- bare Cu(111), reaction Hf(NMe2)4 → Hf(NMe2)3* + NMe2* (Hf(NMe2)4 = tetrakis(dimethylamido)hafnium) at a full inhibitor layer of octylphosphonic acid (bound by OctPO3H2 → PC8H18O3* + ½ H2; 5.4 per nm²), less one molecule per cell,, 1.48 nm² cell, gas at 10 Pa: transition-state theory on r2SCAN+rVV10 (remark: not checked against measurements; a surface atom is drawn up, over an unknown barrier; from a constrained structure, not a true saddle; its electronic state is in doubt; the inhibitors move aside, over an unknown barrier; the reference layer relaxed to a lower form; with estimated vibrations) log10 of the pre-exponential factor for the reaction from the adsorbed state in s⁻¹ at 250 °C 9.9, log k (base 10, k in s⁻¹) for the surface reaction from the adsorbed state at 250 °C -40.1
- bare W(110), reaction Mo(NMe2)4 → Mo(NMe2)3* + NMe2* (Mo(NMe2)4 = tetrakis(dimethylamido)molybdenum) at a full inhibitor layer of aniline (bound by aniline → C6H6N* + ½ H2; 2.7 per nm²), less one molecule per cell,, 1.48 nm² cell, gas at 10 Pa: transition-state theory on r2SCAN+rVV10 (remark: not checked against measurements; a higher saddle may lie on the way; its electronic state is in doubt; with estimated vibrations) log10 of the pre-exponential factor for the reaction from the adsorbed state in s⁻¹ at 250 °C 8.6, log k (base 10, k in s⁻¹) for the surface reaction from the adsorbed state at 250 °C -1.0
- methylated amorphous SiO2 (a model of SiOCH), with 2.8 Si-CH3 and 1.4 OH per nm², carrying the product of O-H* + CoCp(CO)2 → O-Co(CO)2* + CpH, reaction Co(CO)2* + H2 → Co(CO)(H2)* + CO (with the co-reactant's H-H bond parted), 1.45 nm² supercell, gas pressure 10 Pa: transition-state theory on r2SCAN+rVV10 (remark: not checked against measurements; one patch of a glass that a learned potential made; the products lie above the transition state; the saddle covers only an earlier part of the step; the slab may have a lower form) log10 of the pre-exponential factor for the reaction from the adsorbed state in s⁻¹ at 250 °C 12.7
- amorphous HfO2 with 6.7 OH per 100 Å² of surface, reaction O-[C5H10F3Si]* + Hf(NMe2)4 → O-Hf(NMe2)3* + [C5H10F3Si]NMe2 (Hf(NMe2)4 = tetrakis(dimethylamido)hafnium) at a full inhibitor layer of (dimethylamino)dimethyl(3,3,3-trifluoropropyl)silane (bound by SiMe2(C2H4CF3)(NMe2) + H* → SiC5H10F3* + C2H7N; 1.7 per nm²), 1.19 nm² supercell, gas pressure 10 Pa: transition-state theory on r2SCAN+rVV10 (remark: not checked against measurements; an unconfirmed saddle; one patch of a glass that a learned potential made; other bonds change too; with estimated vibrations) log10 of the pre-exponential factor for the reaction from the adsorbed state in s⁻¹ at 250 °C 6.8, log k (base 10, k in s⁻¹) for the surface reaction from the adsorbed state at 250 °C -6.7
- Ru(0001) + (2×2)-O_hcp at θ = 1/4, reaction HfCp(NMe2)3 → Hf(NMe2)3* + C5H5* (HfCp(NMe2)3 = (cyclopentadienyl)tris(dimethylamido)hafnium), 1.01 nm² supercell, gas pressure 10 Pa: transition-state theory on r2SCAN+rVV10 (remark: this method missed its lab check on sticking probabilities; crowded by its periodic images; from a constrained structure, not a true saddle; the adsorbed molecule has a nearly broken bond; with estimated vibrations) log10 of the pre-exponential factor for the reaction from the adsorbed state in s⁻¹ at 250 °C 13.0, log k (base 10, k in s⁻¹) for the surface reaction from the adsorbed state at 250 °C 5.8
- bare TiN(100), reaction ZrCp(NMe2)3 → Zr(NMe2)3* + C5H5* (ZrCp(NMe2)3 = (cyclopentadienyl)tris(dimethylamido)zirconium), 1.16 nm² cell, gas at 10 Pa: transition-state theory on r2SCAN+rVV10 (remark: this method missed its lab check on sticking probabilities; crowded by its periodic images; from a constrained structure, not a true saddle; with estimated vibrations) log10 of the pre-exponential factor for the reaction from the adsorbed state in s⁻¹ at 250 °C 12.4, log k (base 10, k in s⁻¹) for the surface reaction from the adsorbed state at 250 °C 1.1